Computed values

| compound | system | theory | remark | result |
|---|---|---|---|---|
| aniline adsorbed on bare anatase TiO2(101) | undissociated, 0.86 molecules/nm² | RPA+rSE@PBEsol//r²SCAN+rVV10 | this method missed its lab check | adsorption energy, defined as E(adsorbate/surface) − E(surface) − E(free adsorbate) -1.63 eV |
| gaseous SiH(NEt2)2⁻ | singlet, anion of: bis(diethylamido)hydridosilicon | ωB97X-D3(BJ) | - | center-to-ligand Si-H separation 1.548 angstrom; center-to-ligand Si-N separation 1.818 angstrom; smallest angle between Si–H and Si–N bonds at the same Si atom 94 degrees; largest hydrogen–silicon–nitrogen bond angle 95 degrees; bond angle ∠(N–Si–N) 108 degrees |
| missing O atom at the (010) 180° domain wall of ferroelectric orthorhombic HfO₂ (space group Pca2₁) | locally Pbca, tetragonal mode reversed, no shift of the polar layers, q = +1, 3-coordinate O site, defect at (0.25, 0.75, 0.25) in the nonpolar parent cell, 53 Å² of wall per defect | r²SCAN+rVV10 | not checked against measurements; uncorrected for its images' field, which can attract the wall | defect binding energy at the domain wall, where positive values favor binding 0.000 eV; absolute difference in defect energy between the two domains 0.001 eV |
| GaN(101̄0) with each topmost Ga capped by one OH and each topmost N by one H | etch step *Ga + *OH + HCl(g) + H2O(g) → *Ga-Cl + H2O(g) + H2O(g) (HCl turning OH into H2O, with H2O as the proton's relay), 0.99 nm² surface cell | HSE06-D3(BJ)//r²SCAN+rVV10 | - | theoretical band gap of the thin slab before the reaction step, including surface states 3.84 eV; pre-reaction highest occupied energy level of the slab with respect to vacuum -7.13 eV; slab LUMO energy vs. vacuum before the reaction step -3.30 eV; theoretical electronic band gap of the thin slab in the transition structure, with surface states included 3.82 eV; theoretical thin-slab E_gap incl. surface states after reaction and desorption of any volatile product 3.85 eV; vacuum-referenced energy of the slab's highest occupied state after reaction and desorption of any volatile product -7.42 eV |